1. NiAs-type platinum monobismuthide: DFT (r2SCAN) B_0 119 GPa
2. NiZn7 (Fm-3m, #225), (111) biaxial strain, ε = -3.6%: PET-OMAD-S (machine-learned potential) elastic strain energy 18.90 meV atom⁻¹, half-trace of the in-plane stress tensor (compression negative) -7.752 GPa
3. FeO6RuSr2 (C2/m, #12): rev-vdW-DF2+U magnetic moment 0.47 Bohr magnetons per atom
4. CIn2O (R-3m, #166): MGGAC mean density of states in a window of roughly ±0.2 eV centred on E_F 0.089 states/eV per atom